First-principles data

DFT-LDA gives Se (#12) (at 1.5 GPa) (remark: doubtful) a density of states within about 0.2 eV of the Fermi level of 0.234 states/eV per atom.

DFT (PBE) gives MoGe (P6/mmm) (on the lattice of FeGe) a density of states within about 0.2 eV of the Fermi level of 0.425 states/eV per atom.

MS2 gives TiZrSi₂ (#31) a density of states within about 0.2 eV of the Fermi level of 0.261 states/eV per atom.

DFT (PBEsol) gives W2RuAl5 (P4/mmm) a density of states within about 0.2 eV of the Fermi level of 0.560 states/eV per atom.

DFT-LDA gives FeI₃ (#193) a density of states within about 0.2 eV of the Fermi level of 0.980 states/eV per atom, a spin polarisation near the Fermi level of -70.30 % and a largest spin moment on one atom of 1.103 μB.

vdW-DF2 gives TaPtSe2Te2 (P2/m) a density of states within about 0.2 eV of the Fermi level of 0.660 states/eV per atom.

r2SCAN meta-GGA gives In₂O (#224) a density of states within about 0.2 eV of the Fermi level of 0.411 states/eV per atom, an elastic constant C11 of 86.77 GPa, an elastic constant C12 of 49.39 GPa and an elastic constant C44 of -6.02 GPa.

DFT (PBE) gives Ag₅MnV (#8) (remark: not the ground state) a density of states within about 0.2 eV of the Fermi level of 0.752 states/eV per atom, a spin polarisation near the Fermi level of 48.65 % and a largest spin moment on one atom of 4.117 μB.

r2SCAN meta-GGA gives Pb₂TaCGe₂ (#156) a density of states within about 0.2 eV of the Fermi level of 0.423 states/eV per atom.

revPBE predicts that Al₂Ni (#11) (+3.38% shear strain between [100] and [010]) has a density of states within about 0.2 eV of the Fermi level of 0.453 states/eV per atom, an energy relative to the unstrained cell of 1.415 meV/atom and a shear stress of 0.892 GPa.

PBE+D3(BJ) predicts that AlNaSi (#129) (+1% biaxial strain in the (110) plane) has a density of states within about 0.2 eV of the Fermi level of 0.140 states/eV per atom, an energy relative to the unstrained cell of 0.984 meV/atom and a mean in-plane stress, positive in tension of 0.764 GPa.

DFT (PBE) predicts that Sn₂Hg₂STe₃ (#47) has a density of states within about 0.2 eV of the Fermi level of 0.400 states/eV per atom.